DFT results

Task: estimate the rMS-RPBEl result for In2Au4SbBi in Cccm.
Answer: computed energy gap 0.00 eV

Q: What does r²SCAN+D3(BJ) give for CrCl6 in P-31m?
A: The computed energy gap is 0.00 eV.